Calculated properties

## CoO in No. 160
rev-vdW-DF2 results
remark: has imaginary modes; open d shells are described poorly without a U
energy of a R-3m structure above this one: 0.051 eV/atom
energy of a P63mc structure above this one: 0.038 eV/atom

## amorphous 3:2:1 indium-gallium-zinc oxide, Ga atom (neighbours O at 1.82, 1.85, 1.87 and 1.88 Å; nearest metal In at 3.04 Å), non-defective cell, melt-quench realization 1
r2SCAN ΔSCF results
remark: not checked against measurements; a learned potential made the glass
core-level Ga 2p binding-energy shift (relative to its element's mean in the defect-free film): -0.02 eV

## Ti(NH₃)Cl₃* → Ti(NH₃)Cl₂* + Cl* on N/Ti-terminated TiN(100)
RPBE//rev-vdW-DF2 results
remark: this method puts whole depositions too far uphill
reaction energy (each species adsorbed separately): 0.41 eV

## gas-phase dissociative ionization e⁻ + Mg(NMe2)(OH) → Mg(OH)⁺ + NMe2 + 2 e⁻
PBE0-D3(BJ)//ωB97X-D3(BJ) results
remark: not checked against measurements
thermochemical threshold energy at 0 K: 10.18 eV

## the reaction CH3CH2C* → CH3CHC* + H* on Si-terminated C49-TiSi2(021) (axes a < c < b)
harmonic transition-state theory on RPBE//rev-vdW-DF2 results
log10 of the forward rate constant in s⁻¹ (200 °C): 0.6
log10 of the forward rate constant in s⁻¹ (300 °C): 2.7
log10 of the forward rate constant in s⁻¹ (400 °C): 4.1
log10 of the backward rate constant in s⁻¹ (300 °C, per site at unit coverages): 5.6

## substitutional Y on the Hf site at the 90° head-to-tail (011) domain wall of orthorhombic Pca2_1 Hf₀.₅Zr₀.₅O₂, a twin that exchanges b and c, by the operation (a,c,b), cations ordered in planes that alternate along a, charge -1, defect at (0, 0, 0) of the non-polar parent's cell, one defect per 75 Å² of wall
PBEsol on r2SCAN+rVV10 geometries results
remark: not checked against measurements; the periodic cell distorts the wall's potential step; uncorrected for its images' field, which can attract the wall
size of its energy difference between the two domains: 0.001 eV

## gas-phase reaction [Ti(SH)4]2 → 2 Ti(SH)4
PBE0-D3(BJ) results
remark: not checked against measurements
dissociation enthalpy at 298 K: 102.9 kJ/mol
reaction entropy at 298 K and 1 bar: 228 J/(mol K)

## the transition state of the gas-phase protolysis Co(CH2CHCH2)(CO)3 + CH3OH → Co(CH3O)(CO)3 + CH3CHCH2, singlet path
ωB97X-D3(BJ) results
magnitude of the imaginary frequency: 1362 cm-1
total Hirshfeld charge on the first reactant's atoms: 0.00 e

## 4H-SiC in P63mc, interstitial W, in its lowest form at each charge
r2SCAN results
remark: not checked against measurements
relaxation volume (charge +1, Fermi level at the valence band top): 15.7 Å³
relaxation volume (charge +1, Fermi level at the conduction band bottom): 16.1 Å³
slope of the formation energy with tensile biaxial strain in the (001) plane (charge +1, Fermi level at the valence band top): -548 meV/%
slope of the formation energy with tensile strain under uniaxial stress along [100] (charge +1, Fermi level at the valence band top): -219 meV/%

## gas-phase ligand exchange between Ni(CH₂CHCH₂)₂ and AlCl₃ to form Ni(CH₂CHCH₂)Cl and Al(CH₂CHCH₂)Cl₂
CCSD(T)//ωB97X-D3(BJ) results
remark: not checked against measurements; a large T1 diagnostic
reaction enthalpy at 298 K: 118.9 kJ/mol

## breaking of the Si-C bond in a cluster model of SiC or SiCO, SiF₃-CH₂SiH₃, through acid hydrolysis with H₃O⁺ in water, 3 added explicit waters, c(etchant) = 1 mol/L, along the associative path
LC-ωPBE-D3(BJ)/SMD//B3LYP-D4 results
remark: this method missed its lab check; in ωB97M-V/SMD it lies below a neighboring minimum, so is no barrier from that side; the vibrations don't confirm a saddle; probably too high, as the hydronium must stay beside the bond
Gibbs energy of the first transition state relative to the separated reactants (Si-O forms, 25 °C): 65.3 kJ/mol

## wurtzite GaN with Mg on 12.5% of the cation sites and Ge on 12.5% of the cation sites, stress-free, one quasi-random Ga36Mg6Ge6N48 cell
LDA results
remark: not checked against measurements
lattice constant a: 3.170 Å
lattice constant c: 5.149 Å

## Si-doped m-ZrO₂ (space group P21/c), 3.12 cat.% Si, with uncompensated O vacancies at 3.12% of O sites, fully relaxed, single Zr₃₁SiO₆₂ SQS
r2SCAN results
remark: not checked against measurements
energy relative to the polar Pca21 phase: -47.6 meV per formula unit

## low-density a-InGaZnO₄ (ρ = 5.53 g/cm³), O atom (bonded to 3 In and 1 Zn; 3.71 Å from the defect) at an O vacancy (charge 0; the missing O was bonded to 3 In and 1 Ga; nearest metals In at 2.2 Å, Ga at 2.2 Å, In at 2.4 Å, In at 2.8 Å and In at 3.0 Å)
LAK on r2SCAN geometries results
remark: such values missed their lab check; a learned potential made the glass
quadrupole coupling C_Q of ¹⁷O: -1.46 MHz

## amorphous 4:1:1 indium-gallium-zinc oxide, O atom (bonded to 2 In and 2 Zn; 3.40 Å from the defect) at an O vacancy (charge 0; the missing O was bonded to 3 In and 1 Ga; nearest metals Ga at 1.5 Å, In at 1.8 Å, In at 2.3 Å, In at 2.8 Å and In at 3.8 Å)
HSE06 on r2SCAN geometries results
remark: such values missed their lab check; a learned potential made the glass
quadrupole coupling C_Q of ¹⁷O: 2.57 MHz

## gaseous MoSCl4⁺, doublet, rearranged, cation of: tetrachlorosulfidomolybdenum
ωB97X-D3(BJ) results
lowest Hirshfeld spin population on one Cl atom: 0.04
highest Hirshfeld spin population on one Cl atom: 0.14